{"formula": "non-crystalline SiO2 carrying 4.1 OH per nm² of surface", "case": "C atom (in a molecule with no bond to the surface; bonded to 3 C and Ru; one of 3 alike) of intact adsorbed (2,4-dimethylpentadienyl)(ethylcyclopentadienyl)ruthenium, 0.69 nm⁻² coverage", "xc": "PBEsol ΔSCF on r2SCAN+rVV10 geometries", "remark": "not checked against measurements; one small patch, and a learned potential made the glass; the surface is metastable, as it has a lower form", "core-level C 1s binding-energy shift (relative to C bonded to 3 C and Ru in gaseous Ru(EtCp)(dmpd), a mean over 3 such atoms) [eV]": 0.16}
{"formula": "HfO2(-111) (monoclinic, clean surface)", "case": "C atom (in C11H10Co2O5; bonded to O and Co, and to Hf of the surface) of the adsorbed product of the step CCTBA → CO* + C11H10Co2O5* (CCTBA dissociates at its Co-C bond), 0.76 nm⁻² coverage", "xc": "PBEsol ΔSCF on r2SCAN+rVV10 geometries", "remark": "not checked against measurements; the product may have lower forms; less sure, as electrons probably drifted into a level that the hole pulls down", "core-level C 1s binding-energy shift (relative to C bonded to O and Co in gaseous CCTBA, a mean over 6 such atoms) [eV]": -0.92}